At the PBEsol level, Ga2InP2As in Imm2 (-0.8% uniaxial strain along [100]) shows a unit cell dimension a of 3.946 Å, a b-axis length of 12.01 Å, a lattice constant c of 5.684 Å, a crystallographic density Dx of 4.822 g/cc, a nearest-neighbor distance averaged over all atoms of 2.403 Å and a shortest In–X distance (X in the first shell) of 2.545 Å.
According to PBE+D3(BJ), AgAsNF in R3m has a CBM effective mass of 0.33 m0.
At the RPBE+D3 level, ordered In0.5Ga0.5As in Pm (remark: doubtful: it includes the strain energy of another functional's geometry) shows an E_form of -0.28 eV atom⁻¹.
At the PBE level, gallium aluminum antimonide (Ga2AlSb3) in Imm2 (at 4.5 GPa) shows a maximum first-shell bond length around gallium of 2.621 Å and a (V − V0)/V0 of -7.685 %.
According to r2SCAN, lithium vanadium fluoride (LiVF4) in P21/c has a magnetization M of 0.33 μ_B/atom.
At the LDA level, ordered W0.5Mo0.5S2 in P-6m2 (-2% biaxial strain in the (0001) plane) shows a volume of 16.5 Å3/atom.
At the PBE level, SnCO4 in C2/m shows a CBM effective mass of 0.54 m0.
According to SevenNet-l3i5 (machine-learned potential), the Ta-Co-Rh-Cu compound Ta4Co6RhCu in Cm (-0.8% biaxial strain in the (100) plane) has a volume of 13.1 Å3/atom.
According to PBE+U, Er2EuPt2 in P4/mbm has a volume of 24.3 Å3/atom.
According to PBE, ordered InSb0.5As0.5 in P3m1 has a lowest optical-branch frequency at the BZ center (negative for an imaginary mode) of 27.99 cm⁻¹.
According to HSE06@PBE, tantalum iridium sulfide (TaIrS4) in Pmn21 (+1.6% biaxial strain in the (001) plane, other dimensions held) has a calculated bandgap of 1.13 eV.
According to PBE, barium vanadium phosphide (Ba3VP3) in P21/c has a volume of 29.6 Å3/atom.